AlMg2Tm3 (space group P-3m1, #164), (01-12) slab by r2SCAN → work function 3.83 eV
calcium magnesium oxide (space group Pnma, #62) by r2SCAN → shear modulus 77 GPa, Young's modulus 193 GPa
LuKGe2O6 (space group C2/c, #15) by r2SCAN+rVV10 → Debye mean of the sound speeds 3.28 km/s, highest sound speed in any direction 5.90 km/s, lowest sound speed in any direction 2.43 km/s, acoustic impedance of a polycrystal 29.4 MRayl, least lattice thermal conductivity at 300 K by Cahill's model 0.97 W/(m K)
Cu2GeTeS2 (space group Imm2, #44), neutral Cu vacancy (VCu) by r2SCAN → change of the net moment by a vacancy 0.00 μB
Ti5PtBa6O18 (space group P3m1, #156) by HSE06 → net magnetic moment 0.00 μB per atom
Y4Se7 (space group P-42m), (201) surface by r2SCAN+rVV10 → surface energy 0.73 J/m²
GaGd3O (space group Pnma, #62) by r2SCAN → bulk modulus 81 GPa
antimony pentafluoride (space group C2/c, #15), (100) slab by r2SCAN+rVV10 → ionization potential 10.99 eV